RuMgP (Pnma) by r²SCAN, Reuss's bound at 300 K => r2SCAN Reuss-averaged bulk modulus at room temperature 150.0 GPa
Cu$_6$Pd$_6$Sr (Immm) by r2SCAN meta-GGA => bulk modulus B$_0$ 137 GPa
TlRb$_5$Se$_4$ (Pmmn) by r²SCAN+rVV10 => formation enthalpy -1.07 eV atom⁻¹
K$_4$SCl$_2$ (I4$_1$/amd) by r²SCAN+rVV10 => theoretical minimum direct band gap 2.82 eV
Au2O(SeO3)2 (Pba2) by r²SCAN+D4 => formation enthalpy -0.50 eV atom⁻¹
Ga$_3$Y$_5$ (P6$_3$/mcm), (10$\bar{1}$2) surface by r2SCAN meta-GGA => E$_{vac}$ − E$_F$ 3.44 eV
SnMgF$_6$ (R$\bar{3}$), (01$\bar{1}$2) surface, atoms: as cut by r²SCAN+rVV10 => ionization energy (IE) calculated with a semilocal XC functional 11.32 eV, semilocal EA 5.01 eV
Y$_2$AsO (R$\bar{3}$m) by r²SCAN+rVV10 => G 62 GPa, Young's modulus 156 GPa
Ta2Mn (I4/mmm) by r2SCAN meta-GGA => ρ 14.89 g/cm³, E$_{hull}$ (compound itself excluded from the hull) 18 meV/atom, E$_{coh}$ per atom 6.45 eV atom⁻¹, density of states at the Fermi energy 0.35 per eV per atom
Nb$_8$BiGd$_7$O$_{32}$ (C2) by r2SCAN meta-GGA => formation enthalpy -3.27 eV atom⁻¹
α-AlCaBaF$_7$ by a learned potential, on slabs that it relaxed and DFT didn't => Wulff-averaged surface energy from slabs optimized by a machine learning interatomic potential without DFT relaxation 0.53 J/m², surface area share of the dominant form in the equilibrium morphology (slabs relaxed by ML potential, not DFT) 39 %, flatness of the Wulff construction from slabs optimized with a machine-learned interatomic potential and not with DFT 1.31, elongation of the Wulff construction from slabs optimized with a machine learning interatomic potential but not with DFT 1.02, Wulff particle sphericity Ψ (surface slabs relaxed by a machine-learning force field, not DFT) 0.884
InTaO4 (Cmmm) by DD-r²SCANH with spin-orbit coupling => difference between the lowest direct and fundamental band gaps (E$_{dir}$ − E$_g$) in DD-r2SCANH 0.00 eV